formula, symmetry, case, functional, remark, binding energy Eb (positive values indicate an attractive interaction) [eV]
Mo, "Im-3m, no. 229", "W_Mo + C_i defect complex, 108-site supercell, 4.84 Å apart, sharing 1 host neighbour, C beside 6 Mo", RPBE on rescaled r2SCAN geometries, not checked against measurements, 0.013
Ru, "P63/mmc, no. 194", "Ni_Ru + O_i defect complex, 96-site supercell, 1.79 Å apart, sharing no host neighbours, O beside 3 Ru", r2SCAN, not checked against measurements, 0.387